Computed values

Calculations on chlorine substituting for oxygen in amorphous indium gallium oxide with In:Ga = 2:1 (relative to half a molecule each of Cl2 and O2, electron chemical potential at the CBM, O site with original nearest neighbours Ga at 1.87, 1.89 Å and In at 2.41, 2.47 Å) with HSE06 (relaxed in HSE06) (remark: a learned potential made the glass; not checked against measurements; one site in one model; includes a lasting rearrangement of the glass) yield an energy required to form the defect in charge state +1 of 1.92 eV.